crystal, system, functional, remark, "log10 of the rate of passing over the activation barrier in s⁻¹ per available site, gas reactant at 1 Torr, 25 °C", "log10 of the rate of passing over the activation barrier in s⁻¹ per available site, gas reactant at 1 Torr, 250 °C", "log10 of the rate of passing over the activation barrier in s⁻¹ per available site, gas reactant at 1 Torr, 600 °C", "log10 of the rate coefficient in s⁻¹ for crossing the activation barrier from the adsorbed state, 25 °C", "log10 of the rate coefficient in s⁻¹ for crossing the activation barrier from the adsorbed state, 250 °C", "log10 of the rate coefficient in s⁻¹ for crossing the activation barrier from the adsorbed state, 600 °C"
silicon (100)-(2×1) with a single hydrogen on each dimer atom, "etch step (*Si)2(*SiH)SiF + HF(g) → (*Si)2SiF2 + *SiH2 (HF breaking the Si-Si dimer bond; biaxially strained by -2%), A = 1.14 nm² per surface cell", transition-state theory on ωB97M-V//r²SCAN+rVV10, r2SCAN+rVV10 missed its lab check on barriers, -17.3, -8.5, -3.7, -13.2, -2.2, 3.7